{"formula": "ordered Mg₀.₇₅Cd₀.₂₅Te", "sg": "P4̄3m, #215", "case": "Sn-for-Cd substitution, alloy with an ordered atomic arrangement", "xc": "r2SCAN+rVV10", "number of unpaired electrons (q = +2)": 0.0, "number of unpaired electrons (q = +1)": 1, "number of unpaired electrons (q = 0)": 0.0, "Sn local moment for q = +1 (PAW sphere) [μ_B]": 0.14}
{"formula": "monoclinic (P21/c) ZrO2 with N on 1.56% of the anion sites and H on 1.56% of the anion sites", "case": "stress-free, Zr32O62NH cell", "xc": "LDA", "remark": "not checked against measurements", "total energy difference with respect to the polar Pca2_1 polymorph [meV per formula unit]": -46.3}
{"formula": "initially bare amorphous Al2O3, after adsorbing 9.9 HBr per nm²", "case": "1.11 nm² cell", "xc": "r2SCAN+rVV10", "remark": "a rebuilt layer, which a real surface needn't reach; one patch of a glass that a learned potential made", "change in the vacuum level from the unmodified surface, with potentials aligned deep in the slab [eV]": 1.74}
{"formula": "Ir(211) surface step H₂O(a) → OH(a) + H(a) (1.6 MeCp/nm² preadsorbed)", "case": "in-plane cell area 1.82 nm²", "xc": "rev-vdW-DF2", "remark": "not checked against measurements", "reaction energy for separately adsorbed reactants and products [eV]": -0.74}
{"formula": "amorphous SiO2 between Ru(0001) electrodes with 1.1 more O per nm²", "case": "added O atom (bonded to 4 Ru at 1.91 to 1.93 Å; 3.5 Å into the electrode from the electrode's outer plane) at interstitial O (3.5 Å into the electrode from the electrode's outer plane) in a stack", "xc": "LAK ΔSCF on r2SCAN geometries", "remark": "atoms' shifts narrowly missed their lab check; one small model of the interface", "O 1s XPS peak position in binding energy (EF = 0, calibrated to one measured peak) [eV]": 531.41}
{"formula": "Ga substitutional at the Mo site of freestanding single-layer 2H-MoS₂", "xc": "HSE06", "remark": "a charge is only barely stable; such values missed their lab check", "ε(+/0) − Ev [eV]": 0.11, "Ec − ε(+/0) [eV]": 2.12, "ε(+1/0) vs. vacuum [eV]": -6.27}
{"formula": "a-In–Ga–Zn–O with cation ratio In:Ga:Zn = 4:1:1", "case": "O atom (neighbours In at 2.03 Å (which has 5 O), In at 2.12 Å (5 O), In at 2.17 Å (5 O); 2.7 Å from the defect) at an O vacancy (charge 0; the missing O was bonded to 3 In; nearest metals In at 1.7 Å, In at 2.1 Å, In at 2.5 Å, In at 3.1 Å and In at 3.1 Å)", "xc": "r2SCAN with half a core hole", "remark": "such values missed their lab check; a learned potential made the glass; it may ionize in a larger cell", "O K-edge absorption onset shift relative to the same atom without the defect [eV]": -0.10, "O K-edge XANES centroid shift (same atom, with defect minus without) [eV]": -0.27}
{"formula": "F-43m ZnTe containing 2.8×10²⁰ cm⁻³ of As_Te defects (1.56% of Te sites)", "case": "periodically arranged neutral impurities, cell dimensions from r2SCAN+rVV10 for the undoped crystal, no spin-orbit interaction", "xc": "r2SCAN", "remark": "not checked against measurements", "hole Fermi energy (Ev − EF) with the acceptors replaced by host atoms and their holes compensated by jellium [eV]": 0.102}